DFT results

According to r2SCAN+rVV10, a free-standing HfO2 slab (parent phase: monoclinic P21/c, orientation: (111), cation layers: 5) (double-sided NH3 adsorption, 1 per side per 49 Å² cell) (remark: not checked against measurements) has a surface energy σ (mean of both faces, relative to the crystal and free NH3 at 0 K) of 1.17 J m-2, an E_form from bulk monoclinic P21/c and free molecular NH3 at 0 K of 355.9 meV per cation and an adsorption energy per NH3 relative to the bare film (negative if favorable) of -1.688 eV.
At the one-shot HSE06 on r2SCAN+rVV10 orbitals and geometries level, a free-standing (001) film of 2 cation layers cut from polar orthorhombic (Pca21) ZrO2 (polar axis c, with 2 H2O taken up on each face and 1 × (H⁺ taken off on the positive face and H⁺ added on the negative face) per 27 Å² cell) (remark: not checked against measurements) shows a surface energy σ (mean of both faces, relative to the crystal and free H2O at 0 K) of -0.09 J m-2, an E_form from bulk monoclinic P21/c and free molecular H2O at 0 K of -12.4 meV per cation and an energy of the parent bulk crystal relative to the bulk monoclinic (P21/c) phase of 62.4 meV per cation.
At the r2SCAN on r2SCAN+rVV10 geometries level, a free-standing Hf0.5Zr0.5O2 slab (parent phase: monoclinic P21/c, orientation: (001), cation layers: 6) (Hf and Zr ordered on alternate planes, 2 peroxide-forming O added to each side of the 27 Å² slab cell) (remark: not checked against measurements) shows a surface energy σ (mean of both faces, relative to the crystal and free O2 at 0 K) of 2.06 J m-2, an E_form from bulk monoclinic P21/c and free molecular O2 at 0 K of 571.6 meV per cation, an energy of the parent bulk crystal relative to the bulk monoclinic (P21/c) phase of 0.3 meV per cation, a surface peroxide formation energy E_f per extra O atom (bare slab reference, O2 reservoir, negative if favorable) of 0.328 eV and a magnitude of the vacuum-level offset between the two faces of 0.03 eV.